Computed values

compound & space group & case & theory & result \\
\hline
InAlTe3 & Cc & - & r2SCAN & max. principal κL (300 K, BTE, r2SCAN) 3.09 W/m·K \\
Ga₃O₃(PO₄) & R3m, No. 160 & - & r²SCANh & net magnetic moment μ 0.00 μB/atom \\
ZnHfN₂ & P3m1, No. 156 & temperature: 600, carriers: electrons, doping: 19 & r²SCAN's bands with HSE06's correction to the gap (with spin-orbit coupling) & calculated E_gap with SO coupling 3.31 eV \\
SrSbSe₂F & P4/nmm, No. 129 & - & optB86b-vdW & crystal density 5.32 g/cm³; energy above the convex hull of competing phases 3 meV/atom; electronic density of states at the Fermi level N(EF) 0.01 per eV per atom \\